We ran DD-r²SCAN on a substitutional nickel impurity at the aluminum site (Ni(Al)) in alpha-aluminum oxide (M_tot = 1 μ_B at q = 0, M_tot = 2 μ_B at q = -1) and found that its generalised configuration coordinate offset ΔQ between the 0 and -1 charge states is 1.44 amu^½ Å and its maximum atomic displacement between charge states 0 and -1 is 0.13 Å. We ran hybrid DFT (HSE06) on the tin–vacancy pair (V(Ge)–Sn(Ge)) in diamond-cubic germanium (Fd-3m) (lowest-energy configuration for each charge state) and found that its lowest principal value of the defect elastic dipole, q = -1, Fermi energy at the valence-band maximum (expansion positive) is -19.4 eV, its intermediate principal value of the force dipole tensor (elastic dipole, positive for dilation of the crystal) in the -1 charge state, EF at the valence band top is -3.4 eV and its maximum eigenvalue of the elastic dipole tensor Pij for q = -1 and EF = E_VBM (positive = expansive) is 1.8 eV. We ran r²SCAN+rVV10 on a cluster of 4 iron atoms on an octahedrally coordinated (1T) HfS2 monolayer (lowest-energy isomer identified, without surface reaction) (remark: this method missed its lab check; rests on an intact structure that is metastable against reacting with the surface) and found that its energy to split into supported clusters of 2 and 2 atoms is 0.59 eV. When an O atom (bonded to 3 In and 1 Zn at 2.06 to 2.27 Å) in amorphous In-Zn-O with In:Zn = 5:1 (quenched sample no. 6, free of defects) is calculated with HSE06 on r²SCAN geometries (remark: such values missed their lab check; a learned potential made the glass), the ¹⁷O quadrupolar coupling constant C_Q is -0.83 MHz.